{"formula": "Ni₃Co₃Fe₄Mn₂", "sg": "No. 6", "xc": "PBEsol", "remark": "doubtful", "density of states within about 0.4 eV of the Fermi level [states/eV per atom]": 1.317, "spin polarisation near the Fermi level [%]": 10.23, "largest spin moment on one atom [μB]": 2.405}
{"formula": "Ti4RuNi3Si4", "sg": "Pm", "case": "neutral Ru-on-Ti antisite (site 1 of 4), 24-atom cell", "xc": "HSE06", "density of states within about 0.4 eV of the Fermi level [states/eV per atom]": 0.412}